Formula & Space group & Case & Theory & Remark & Result \\
\hline
amorphous gallium zinc oxide with an atomic Ga:Zn ratio of 2:1 & - & O atom (bonded to 2 Ga; 3.20 Å from the defect) at an O vacancy holding one H (charge +1; as H on metal; the missing O was bonded to 3 Ga; nearest metals Ga at 1.8 Å, Ga at 1.9 Å, Ga at 2.9 Å, Ga at 3.5 Å and Zn at 3.5 Å) & DFT-r2SCAN & such values missed their lab check; a learned potential made the glass & quadrupole coupling C_Q of ¹⁷O 4.98 MHz; field-gradient asymmetry η 0.67 \\
hydroxyl-covered wurtzite-type ZnO(0001) bearing 5.6 bridge-bonded OH groups per square nanometer & - & C atom (in C9H21O3Ti; bonded to 3 H and C; one of 6 alike) of the adsorbed product of the step O-H* + Ti(OiPr)4 → O-Ti(OiPr)3* + iPrOH, coverage = 0.92/nm2 & PBEsol ΔSCF on r2SCAN+rVV10 geometries & not checked against measurements; the slab has an unscreened polarization field; the product may have lower forms & core-level C 1s binding-energy shift (relative to C bonded to 3 H and C in gaseous Ti(OiPr)4) -2.35 eV \\
ClF3 on the bare tantalum (110) surface & - & coverage 0.81 per nm², reacted: split into Cl (on Ta) and 3 × F (on Ta), 3 Cl-F bonds opened & vdW-DF2 & the same calculation in r2SCAN+rVV10 missed its lab check & reactive adsorption energy from the gas (negative if exothermic) -14.96 eV \\
dissociation of adsorbed SiH3Cl into adsorbed SiH2Cl and H on Ni/Si-terminated NiSi(111) with 6.9 preadsorbed Cl atoms per nm² & - & slab area 1.16 × 10⁻¹⁴ cm² per cell & r2SCAN+rVV10//rev-vdW-DF2 & the same calculation in rev-vdW-DF2 missed its lab check on clean surfaces' barriers; the clean surface's value is doubtful; it binds differently on the clean surface & energy of the transition state less that on the clean surface, both relative to the gas 0.41 eV \\
oxygen vacancy in amorphous In–Hf–Zn–O (In:Hf:Zn = 3:1:2) & - & site-averaged value & HSE06 + transition-state theory with r2SCAN prefactors & a learned potential made the glass; not checked against measurements; leaves out hops that are too fast for the theory, which lowers the mean & log10 of the lowest-barrier hop's rate per second (charge +2, the vacancy moves, at 250 °C) 7.4; log10 of the lowest-barrier hop's rate per second (charge +2, the vacancy moves, at 400 °C) 8.6 \\
inward diffusion of S at the Si-terminated IrSi(011) surface & - & axes b < a < c, 1.3 S atoms/nm², from its most stable site up to 2.15 Å deep to that 2.15 to 4.3 Å deep & RPBE on rescaled rev-vdW-DF2 geometries & not checked against measurements; metastable, as a structure with a displaced host atom lies over 1 eV lower; a whole plane shifted sideways, so it may depend on the slab's size & overall barrier (without zero-point energy) 1.29 eV \\
monoclinic HfO2 & P21/c & W on Hf's site next to a vacancy of Hf, charge -1, spin 1/2, about C1 symmetry, nucleus: O with 4 Hf at 2.12 to 2.25 Å, 2.74 Å from the atom with the most spin & DFT-HSE06 & this charge is never the stable one & net p spin on the atom (in its PAW sphere) 0.014 electrons \\
α-Al2O3 & R-3c & Se on O's site, charge +1, spin 1/2, about C2 symmetry, nucleus: O with 4 Al at 1.83 to 1.98 Å, 2.92 Å from the atom with the most spin, mean of 2 alike & r2SCAN on HSE06 geometries & this charge is never the stable one; in a test radical the isotropic part was over 25% off the all-electron value & isotropic ¹⁷O hyperfine coupling a -3.86 MHz; axial ¹⁷O hyperfine coupling b (A∥ = a + 2b) -2.41 MHz \\
clean Ti(0001) surface & - & C atom (in C5HF4O2; bonded to 2 C and O) of reacted hexafluoroacetylacetone (enol) (split into C5HF4O2 (on Ti), 2 × F (on Ti) and H (on Ti)), coverage = 0.84/nm2 & RPBE ΔSCF on r2SCAN+rVV10 geometries & not checked against measurements; other products may be lower & core-level C 1s binding-energy shift (relative to C bonded to O and 2 C in gaseous Hhfac, 1.31, 1.36 and 1.52 Å from its heavy neighbours, after adding the adsorbate-free surface's work function) -3.30 eV \\
bare WC(0001), ending in W & - & ordered monolayer of the phosphonic acid C10H6F17O3P (R-PO(OH)2 → RPO3H* + ½ H2, R = 1H,1H,2H,2H-perfluorodecyl), 2.28 molecules per nm², 1 per cell & rev-vdW-DF2 & not checked against measurements & reaction energy per molecule (from the uncoated surface and the gas, negative if favourable) -3.15 eV; reaction energy per area (from the uncoated surface and the gas, negative if favourable) -7.2 eV/nm²; work function of the uncoated surface 5.13 eV \\
adsorbate-free cubic-phase TaN(100) with structural distortion & - & surface N atom (bonded to 5 Ta, and to Ru of the adsorbate; 0.8 Å below the adsorbate-free surface's top heavy atom) beside intact adsorbed RuO4, coverage = 0.65/nm2 & RPBE ΔSCF on r2SCAN+rVV10 geometries & its lab check passed, but had no case like this; the thin slab distorts; the surface is metastable, as it has a lower form; partly dissociated, with a bond stretched by over 18%; may be in another magnetic state; the slab is probably too thin, so it may be 0.4 eV off; a bond of the surface opens & core-level N 1s binding energy (from the Fermi level, calibrated to one measured line) 397.53 eV; core-level N 1s binding-energy shift (relative to the substrate's own line) -0.92 eV \\
InGaZnO4 glass & - & reaction Zn-O + NH3 → Zn-NH2 + H-O of one molecule with one Zn-O bond, for cleavage of one typical 1.97 Å bond between the Zn under attack (bound to 5 O) and the departing O (bound to 1 Zn and 3 In, at 92°, 115° and 139° to that bond) & transition-state theory on r2SCAN+rVV10 & not checked against measurements; a learned potential made the glass; other bonds change too; includes the molecule's move from another atom, where it may react more easily; the attacked bond doesn't fully break; no tunnelling or back reaction & log10 of the prefactor in s⁻¹ (including the zero-point term, 25 °C) 13.6; log10 of the prefactor in s⁻¹ (including the zero-point term, 400 °C) 13.4; log10 of the prefactor in s⁻¹ (including the zero-point term, 900 °C) 13.3 \\
polar orthorhombic (Pca21) ZrO2 with Sc on 12.5% of the cation sites and Mo on 6.25% of the cation sites & - & fully relaxed, single Zr26Sc4Mo2O64 SQS & r2SCAN+rVV10 & - & density 5.802 g/cm³; effective polar phonon frequency 299 cm-1 \\
LaAlO3 glass & - & reaction Al-O + NH3 → Al-NH2 + H-O of one molecule with one Al-O bond, average of 3 typical bonds & r2SCAN+rVV10 & barely checked against measurements; a learned potential made the glass; probably about 0.2 eV too low, to judge by coupled cluster on molecules; the search is unsure in glasses with a metal; at some sites the attacked bond doesn't fully break; at some sites it includes a lasting rearrangement of the glass & transition-state energy (relative to the free gas and the empty glass) 2.08 eV \\
Re & P63/mmc & Fe on Re's site & RPBE on r2SCAN geometries & not checked against measurements & solution energy (against bulk Fe) 0.28 eV \\
reaction Ru(C6H6)(chd)* → Ru(cyclo[CCHCHCHCHCH])(chd)* + H* on Ru(10-15) precovered with 5.9 O per nm² & - & 1.69 nm² cell, chd: 1,3-cyclohexadiene & rev-vdW-DF2 & this method missed its lab check on clean surfaces' barriers; the layer rearranges into a higher form than its reference, and a lower one may exist; an adsorbate's ring lies on the surface, and has nearly left its metal; the search may have missed a lower arrangement of the layer & activation barrier from the adsorbed reactant 0.52 eV \\
a-In–Ga–Zn–O with cation ratio In:Ga:Zn = 1:3:6 & - & Zn atom (bonded to 4 O; 3.13 Å from the defect) at an O vacancy holding one H (charge +1; as H on metal; the missing O was bonded to 2 Ga and 1 Zn; nearest metals Ga at 1.8 Å, Ga at 1.8 Å, Zn at 2.6 Å, Zn at 3.2 Å and Ga at 3.4 Å) & DFT-r2SCAN & such values missed their lab check; a learned potential made the glass & quadrupole coupling C_Q of ⁶⁷Zn -27.5 MHz; field-gradient asymmetry η 0.85 \\
vapor-phase conversion of Ru(CO)3 into RuHBr(CO)3 via HBr oxidative addition & - & - & ωB97X-D3(BJ) & - & Br-H distance (broken bond, in the product) 3.23 Å; Br-H Mayer bond order (broken bond, in the product) 0.00; Ru-Br distance (new bond in the product) 2.46 Å; Ru-Br Mayer bond order (new bond in the product) 0.81; Ru-H distance (new bond in the product) 1.54 Å; Ru-H Mayer bond order (new bond in the product) 0.92 \\
α-cristobalite SiO2(101) with 4.9 single silanols per nm² & - & band of the rock of CH3 bonded to N (mixed with the antisymmetric deformation of CH3 bonded to N; the highest in wavenumber of 3 such; one mode per cell) at the reacting site before the step O-Hf(C5H5)(NMe2)(OH)* + H2O → O-Hf(C5H5)(OH)2* + HNMe2 (earlier: HfCp(NMe2)3 binds at O-H and loses NMe2 as HNMe2, then H2O replaces the grafted group's NMe2 with OH, releasing HNMe2), 1.6 nm² cell & DFT-PBEsol & not checked against measurements; rough, from few k-points & infrared intensity (per cell, summed over both in-plane directions) 26 km/mol \\
amorphous gallium zinc oxide with an atomic Ga:Zn ratio of 1:2 & - & O atom (bonded to 4 Zn; to 1 Ga and 3 Zn without the defect; 2.96 Å from the defect) at interstitial H (charge -1; as H on metal; nearest metals Ga at 1.5 Å, Ga at 2.6 Å, Zn at 2.9 Å, Zn at 3.0 Å and Ga at 3.1 Å) & HSE06 on r2SCAN geometries & such values missed their lab check; a learned potential made the glass; usually not the lowest form at this charge; includes a lasting rearrangement of the glass & quadrupole coupling C_Q of ¹⁷O 6.59 MHz \\
hydrogenated amorphous silicon carbide (SiC:H) with 42% H (modelled as Si40C44H60) & - & reaction Si-H + HBr → Si-Br + H2 of one molecule with one Si-H bond, at one 1.49 Å bond picked for a low transition state, with the attacked Si bonded to 1 H and 3 C, and the leaving H to 1 Si & transition-state theory on r2SCAN+rVV10 & not checked against measurements; the glass is a bond-switching model; may be several orders of magnitude too high; no tunnelling or back reaction & log10 of the rate constant in s⁻¹ (once the molecule is beside the bond, 25 °C) 2.6; log10 of the rate per bond in s⁻¹ (in equilibrium with the gas at 1 bar, 25 °C) -5.1 \\
Cu & Fm-3m & V-C pair (V on Cu's site and interstitial C), 108-site supercell, 1.83 Å apart, sharing 4 host neighbours, C beside 5 Cu & RPBE on rescaled r2SCAN geometries & not checked against measurements & binding energy (positive if they attract) 1.068 eV \\
single Co adatom on Al(111) with Pd in a quarter of its top layer & - & - & RPBE & not checked against measurements; the adatom is metastable, as it's lower once it enters or rearranges the surface; functionals disagree on its spin; the added element's arrangement is assumed & barrier for exchange with a surface atom 0.557 eV \\
neutral aqueous hydrolysis of SiF3–OSiH3 (a cluster mimicking SiO2) at the Si–O bond & - & model with 6 extra explicit waters, reacting associatively in pure water & ωB97M-V/SMD//B3LYP-D4 & this method missed its lab check & electronic energy of the reactant complex relative to the separated reactants -25.6 kJ/mol; electronic energy of the first intermediate relative to the separated reactants (adduct) -48.1 kJ/mol; electronic energy of the second transition state relative to the separated reactants (H transfer) -50.4 kJ/mol; electronic energy of the second intermediate relative to the separated reactants (adduct) -64.4 kJ/mol; electronic energy of the product complex relative to the separated reactants -52.2 kJ/mol \\
clean (110) facet of In0.5Ga0.5As & - & etch step *AsH2 + *AsH → *As + AsH3(g) (AsH3 forming from AsH2 and a neighbouring AsH; once the site has reacted with 3 HBr), simulation box with 1.46 nm² in-plane area & HSE06-D3(BJ)//r2SCAN+rVV10 & its k-points omit Γ, so the gap may be too wide; the alloy is an ordered stand-in; the initial surface may have a lower form & computed gap of the thin slab with its surface states (before the step) 2.04 eV; highest occupied level of the slab (before the step, relative to vacuum) -6.23 eV; lowest unoccupied level of the slab (before the step, relative to vacuum) -4.19 eV \\
wurtzite aluminum nitride & P63mc, No. 186 & Zn substituting for Al adjacent to an Al vacancy, charge -1, spin 3/2, about Cs symmetry, nucleus: Al with 4 N at 1.83 to 1.90 Å, 3.86 Å from the atom with the most spin, mean of 2 alike & r2SCAN on HSE06 geometries & - & quadrupole coupling eQVzz/h of ²⁷Al -6.33 MHz; net spin on the atom (in its Voronoi cell) 0.001 electrons \\
amorphous ZnSnO3 & - & reaction Sn-O + H2 → Sn-H + H-O of one molecule with one Sn-O bond, at one 2.09 Å bond picked as typical, with the attacked Sn bonded to 6 O, and the leaving O to 2 Sn and 1 Zn at angles of 98° and 108° to the bond & r2SCAN+rVV10 & this method missed its lab check on reaction energies; a learned potential made the glass; other bonds change too; the search is unsure in glasses with a metal; reducing the cations instead may be far more favourable & free energy of reaction (each gas at 1 bar, 25 °C) 2.23 eV; free energy of reaction (each gas at 1 bar, 400 °C) 2.72 eV; free energy of reaction (each gas at 1 bar, 900 °C) 3.39 eV \\
amorphous In-Ga-Zn oxide (In:Ga:Zn = 1:4:1) & - & O atom (bonded to 2 In and 1 Ga; 3.67 Å from the defect) at interstitial H (charge +1; as a hydroxyl; nearest metals Zn at 2.4 Å, In at 2.7 Å, In at 2.8 Å, Zn at 2.9 Å and Ga at 3.2 Å) & LAK on r2SCAN geometries & such values missed their lab check; a learned potential made the glass & quadrupole coupling C_Q of ¹⁷O 3.31 MHz \\
amorphous indium gallium oxide with an atomic In:Ga ratio of 1:1 & - & In atom (neighbours O at 2.07, 2.10, 2.12, 2.30 and 2.32 Å; nearest metal In at 3.18 Å; 1.93 Å from the defect) at an O vacancy (charge +2; the missing O was bonded to 2 In and 1 Ga; nearest metals In at 1.9 Å, In at 2.3 Å, Ga at 2.6 Å, Ga at 3.1 Å and In at 3.2 Å) & LAK ΔSCF on r2SCAN geometries & not checked against measurements; a learned potential made the glass; without the cell's charged background, about 0.2 eV higher per unit of positive charge & core-level In 3d binding-energy shift (relative to its element's mean in the defect-free film) 0.41 eV \\
supported Sb_5 cluster on bare ZrN(100) & - & lowest-energy geometry found, no chemical reaction with the support & r2SCAN+rVV10 & this method missed its lab check; the program warned about an electronic state; the flat form isn't level & energy to detach one atom as an isolated adatom -0.26 eV \\
bare TiN(100) & - & ordered monolayer of the alcohol C12H26O (R-OH → RO* + ½ H2, R = dodecyl) & BEEF-vdW on rev-vdW-DF2 geometries & this kind of calculation missed its lab check & packing density with the lowest energy per molecule (out of 3.2, 3.74 and 4.48) 4.48 molecules/nm² \\
V_O + S near the interface of a-Al2O3 on a-In3GaZn2O8 & - & z = 0.4 Å into amorphous Al2O3, with z = 0 at interface 1 & DFT-HSE06 & one site in one model; a lower structure may be missing; the passivant doesn't stay bonded at the defect; its depth differs with its charge; not checked against measurements & passivation reaction energy (negative if exothermic) exchanging atoms with orthorhombic S8 (Fermi level at mid-gap of amorphous In3GaZn2O8) 0.62 eV; passivation reaction energy (negative if exothermic) from H2S, releasing H2 (Fermi level at mid-gap of amorphous In3GaZn2O8) 1.04 eV \\